Simulation summary

r2SCAN+rVV10 gives monoclinic (P21/c) HfO2 with Ba on 6.25% of the cation sites and Nb on 12.5% of the cation sites (stress-free, one quasi-random Hf26Nb4Ba2O64 cell) a Nb effective coordination number of 6.2, a mean Nb bond length of 2.029 Å, a Hf effective coordination number of 6.6, a mean Hf bond length of 2.125 Å, a Ba effective coordination number of 6.7 and a mean Ba bond length of 2.492 Å.